Compound; System; Theory; Remark; Transition-state energy relative to the gas-phase reactant [eV]
reaction Ni(EtCp)2* → Ni(cyclo[C(CHCH3)CHCHCHCH])(EtCp)* + H* on Ni/Si-terminated NiSi(111) precovered with 3.9 I per nm²; 1.54 nm² surface supercell; rev-vdW-DF2; "this method missed its lab check on clean surfaces' barriers; the layer rearranges into a higher form than its reference, and a lower one may exist; any barrier to entering the layer is left out"; -0.82
elementary step SiH₃Cl* → SiH₂Cl* + H* on CoSi₂(111) (Si termination) with PF₃ pre-adsorbed at 1.8 per nm²; 1.12 nm² surface supercell; r2SCAN+rVV10//rev-vdW-DF2; "the same calculation in rev-vdW-DF2 missed its lab check on clean surfaces' barriers; any barrier to entering the layer is left out; the saddle is mainly another motion than the bond's breaking; DFT didn't follow the whole path"; 0.11